When the Y-Pd-In compound YPd₂In in P6₃/mmc, no. 194 is calculated with DFT-r2SCAN, the 300 K resistivity of 8-nm-wide square nanowires from r2SCAN, corrected for spin-orbit interaction where applicable is 23.9 μΩ-cm, the r2SCAN Drude scattering time τ of electrons at 300 K, including any SOC correction is 10.9 fs, the r2SCAN Ziman electron-phonon resistivity at 77 K, SOC-corrected where applicable is 3.19 μΩ-cm, the Drude plasma energy at the r2SCAN level, with any correction for the spin-orbit interaction is 5.25 eV, the (1/ρ)(dρ/dT) of the phonon-limited resistivity at 300 K in r2SCAN with any SOC correction is 0.347 % per K and the resistivity anisotropy ρ_max/ρ_min is 1.80.

We ran DFT-r2SCAN on magnesium scandium sulfide (MgSc₂S₃) in P3̄m1, no. 164 and found that its 300 K resistivity of 8-nm-wide square nanowires from r2SCAN, corrected for spin-orbit interaction where applicable is 65.1 μΩ-cm, its r2SCAN Drude scattering time τ of electrons at 300 K, including any SOC correction is 6.7 fs, its r2SCAN Ziman electron-phonon resistivity at 77 K, SOC-corrected where applicable is 10.19 μΩ-cm, its Drude plasma energy at the r2SCAN level, with any correction for the spin-orbit interaction is 3.22 eV, its (1/ρ)(dρ/dT) of the phonon-limited resistivity at 300 K in r2SCAN with any SOC correction is 0.368 % per K and its maximum-to-minimum directional resistivity ratio from r2SCAN with any spin-orbit coupling correction is 11.95.

When ZnIn in Cmcm (spin-orbit: if heavy) is calculated with DFT-r2SCAN, the 300 K resistivity of 8-nm-wide square nanowires from r2SCAN, corrected for spin-orbit interaction where applicable is 20.1 μΩ-cm.

We ran DFT-r2SCAN on CoCu3Al6 in P3m1 and found that its 300 K resistivity of 8-nm-wide square nanowires from r2SCAN, corrected for spin-orbit interaction where applicable is 18.9 μΩ-cm, its r2SCAN Drude scattering time τ of electrons at 300 K, including any SOC correction is 31.7 fs, its r2SCAN Ziman electron-phonon resistivity at 77 K, SOC-corrected where applicable is 0.60 μΩ-cm, its Drude plasma energy at the r2SCAN level, with any correction for the spin-orbit interaction is 4.90 eV, its temperature coefficient of the phonon-limited resistivity at 300 K is 0.404 % per K and its maximum-to-minimum directional resistivity ratio from r2SCAN with any spin-orbit coupling correction is 3.96.

We ran DFT-r2SCAN on zirconium titanium silicide (ZrTiSi₂) in Pmn2₁, no. 31 and found that its 300 K resistivity of 8-nm-wide square nanowires from r2SCAN, corrected for spin-orbit interaction where applicable is 59.8 μΩ-cm, its r2SCAN Drude scattering time τ of electrons at 300 K, including any SOC correction is 34.3 fs, its r2SCAN Ziman electron-phonon resistivity at 77 K, SOC-corrected where applicable is 1.95 μΩ-cm, its Drude plasma energy at the r2SCAN level, with any correction for the spin-orbit interaction is 2.52 eV, its (1/ρ)(dρ/dT) of the phonon-limited resistivity at 300 K in r2SCAN with any SOC correction is 0.410 % per K and its resistivity anisotropy ρ_max/ρ_min is 1.03.

When La₄As₃Se in Cmmm, no. 65 is calculated with DFT-r2SCAN, the 300 K resistivity of 8-nm-wide square nanowires from r2SCAN, corrected for spin-orbit interaction where applicable is 50.4 μΩ-cm, the r2SCAN Drude scattering time τ of electrons at 300 K, including any SOC correction is 18.9 fs, the r2SCAN Ziman electron-phonon resistivity at 77 K, SOC-corrected where applicable is 3.95 μΩ-cm, the Drude plasma energy at the r2SCAN level, with any correction for the spin-orbit interaction is 3.27 eV, the (1/ρ)(dρ/dT) of the phonon-limited resistivity at 300 K in r2SCAN with any SOC correction is 0.357 % per K and the resistivity anisotropy ρ_max/ρ_min is 1.04.

When the Y-Zr-Ru compound YZr₂Ru₃ in P4/mmm, no. 123 is calculated with DFT-r2SCAN, the 300 K resistivity of 8-nm-wide square nanowires from r2SCAN, corrected for spin-orbit interaction where applicable is 21.2 μΩ-cm, the r2SCAN Drude scattering time τ of electrons at 300 K, including any SOC correction is 40.2 fs, the r2SCAN Ziman electron-phonon resistivity at 77 K, SOC-corrected where applicable is 0.68 μΩ-cm, the Drude plasma energy at the r2SCAN level, with any correction for the spin-orbit interaction is 5.19 eV, the (1/ρ)(dρ/dT) of the phonon-limited resistivity at 300 K in r2SCAN with any SOC correction is 0.363 % per K and the maximum-to-minimum directional resistivity ratio from r2SCAN with any spin-orbit coupling correction is 1.07.

We ran DFT-r2SCAN on the Ti-Rh-Cu compound Ti₅Rh₆Cu in Immm, no. 71 and found that its 300 K resistivity of 8-nm-wide square nanowires from r2SCAN, corrected for spin-orbit interaction where applicable is 50.0 μΩ-cm, its r2SCAN Drude scattering time τ of electrons at 300 K, including any SOC correction is 4.5 fs, its r2SCAN Ziman electron-phonon resistivity at 77 K, SOC-corrected where applicable is 18.84 μΩ-cm, its Drude plasma energy at the r2SCAN level, with any correction for the spin-orbit interaction is 3.42 eV, its temperature coefficient of the phonon-limited resistivity at 300 K is 0.348 % per K and its maximum-to-minimum directional resistivity ratio from r2SCAN with any spin-orbit coupling correction is 4.55.